Computed values

Calculations on NiAgCu2 intermetallic (R-3m) with DFT (PBE) (remark: doubtful: it includes the strain energy of another functional's geometry) yield a formation enthalpy of 0.15 eV per atom.

With DFT (PBEsol), we obtain for the zirconium molybdenum sulfide ZrMoS5 (Pm) (remark: doubtful: it includes the strain energy of another functional's geometry) a formation enthalpy of -0.61 eV per atom.

Calculations on Ge4Se3S (Cmc21) with DFT (r2SCAN) (remark: doubtful: it includes the strain energy of another functional's geometry) yield a formation enthalpy of -0.20 eV per atom.

With PET-OMat-S (machine-learned potential), we obtain for the lithium iron hydride LiFeH4 (Cmmm) (remark: doubtful: it includes the strain energy of another functional's geometry) a formation enthalpy of 0.04 eV per atom.

Calculations on In4P3As (I-42m) with DFT-LDA yield a formation enthalpy of -0.22 eV per atom.

Calculations on AlB3N4 (P-6m2) with DFT-LDA (remark: doubtful: it includes the strain energy of another functional's geometry) yield a formation enthalpy of -1.04 eV per atom.

With DFT (PBE), we obtain for Si3CGe2 (Cm) (remark: doubtful: it includes the strain energy of another functional's geometry) a formation enthalpy of 0.24 eV per atom.

With PW91, we obtain for the magnesium cadmium calcium selenide Mg2CdCaSe4 (Cm) (remark: doubtful: it includes the strain energy of another functional's geometry) a formation enthalpy of -1.23 eV per atom.

Calculations on the zirconium oxide ZrO2 (Pca21) with DFT (PBE) yield a formation enthalpy of -3.41 eV per atom. In experiments on ZrO2 (phase not stated), the formation enthalpy is -1097.5 kJ/mol, or -3.7916 eV/atom (298 K).

With DFT (r2SCAN), we obtain for the hafnium tantalum carbide Hf2Ta3C5 (R-3m) a formation enthalpy of -0.95 eV per atom.

Calculations on AgPtCu intermetallic (P3m1) with DFT (PBE) yield a formation enthalpy of -0.03 eV per atom.

Calculations on WMoS2Se2 (P-6m2) with SevenNet-l3i5+D3(BJ) (machine-learned potential) yield a formation enthalpy of -0.79 eV per atom.

With DFT (r2SCAN), we obtain for SrPbZr2O6 (P4/mmm) a formation enthalpy of -3.10 eV per atom.

With DFT (PBE), we obtain for the calcium cobalt phosphide CaCo2P2 (I4/mmm) (remark: doubtful: it includes the strain energy of another functional's geometry) a formation enthalpy of -0.85 eV per atom.

Calculations on GeZnSSe (Pmm2) with PET-MAD-S 1.6 (machine-learned potential) yield a formation enthalpy of -0.40 eV per atom.

Calculations on the lithium tantalum niobium oxide Li2TaNbO6 (C2) with DFT (PBEsol) yield a formation enthalpy of -2.68 eV per atom.

With DFT-LDA, we obtain for ZrVMnOs intermetallic (F-43m) (remark: doubtful: it includes the strain energy of another functional's geometry) a formation enthalpy of -0.17 eV per atom.

With PET-OMat-S (machine-learned potential), we obtain for TiPdSi4 (R-3m) a formation enthalpy of -0.30 eV per atom.

Calculations on SnPtS4 (P2/m) with PBE+D3(BJ) yield a formation enthalpy of -0.52 eV per atom.

With DFT (PBE), we obtain for the aluminum bismuth oxide AlBiO4 (P3221) a formation enthalpy of -1.48 eV per atom.

With PET-OMat-S (machine-learned potential), we obtain for Cd3SnS2Te2 (P4/mmm) a formation enthalpy of -0.32 eV per atom.

Calculations on the barium silver vanadium oxide Ba4AgV3O12 (Im-3m) with PBE+U yield a formation enthalpy of -2.60 eV per atom.

Calculations on the gold zinc tin selenide Au2ZnSnSe4 (Aem2) with AM05 (remark: doubtful: it includes the strain energy of another functional's geometry) yield a formation enthalpy of -0.18 eV per atom.

With DFT (PBEsol), we obtain for AgCuNiSn intermetallic (Pmm2) a formation enthalpy of -0.04 eV per atom.